Calculated properties

formula  case  theory  remark  effective coordination number (ECN) of calcium  maximum displacement d_max of Ca from its ideal site [Å]  average Ti–ligand bond length [Å]  shortest Ti–X bond (X = any bonded atom) [Å]  effective coordination number (ECN) of titanium  maximum displacement d_max of Ti from its ideal site [Å]
Ca/Zr co-doped SrTiO3 perovskite (1 Ca replacing Sr and 1 Zr replacing Ti per 8 f.u.)  P1, one SQS, σij = 0  r2SCAN+rVV10  not checked against measurements  9  0.24  1.947  1.868  5.7  0.14